Hf2Zr3O10 in R-3m by SevenNet-0+D3(BJ) (machine-learned potential) -> lowest optical phonon at the zone centre (negative if imaginary) 72.97 cm⁻¹
SnGe in C2/m, No. 12, +2.25% (001) biaxial strain by PET-OMAD-S (machine-learned potential) -> lowest optical phonon at the zone centre (negative if imaginary) 39.49 cm⁻¹
MnFeCoNi5 in Pmm2, No. 25 by MACE-MPA-0 (machine-learned potential) -> lowest optical phonon at the zone centre (negative if imaginary) 145.4 cm⁻¹
PdAu in R-3m, No. 166, under biaxial strain of +2.4% in the (0001) plane, other dimensions fixed by PET-MAD-S 1.6 (machine-learned potential) -> lowest optical phonon at the zone centre (negative if imaginary) 91.34 cm⁻¹
fluorite-type PtGa2 in Fm-3m, +1.6% biaxial strain in the (001) plane by r²SCAN -> lowest optical phonon at the zone centre (negative if imaginary) 156.7 cm⁻¹
RuWO5 in Amm2, No. 38 by GGA-PBEsol -> lowest optical phonon at the zone centre (negative if imaginary) 64.13 cm⁻¹
C11b niobium disilicide, +0.5% (001) biaxial strain by PET-OMat-S (machine-learned potential) -> lowest optical phonon at the zone centre (negative if imaginary) 233.2 cm⁻¹
WMoS4 in P-6m2, No. 187, under biaxial strain of +2% in the (0001) plane, other dimensions fixed by PET-OMat-S+D3(BJ) (machine-learned potential) -> lowest optical phonon at the zone centre (negative if imaginary) 23.28 cm⁻¹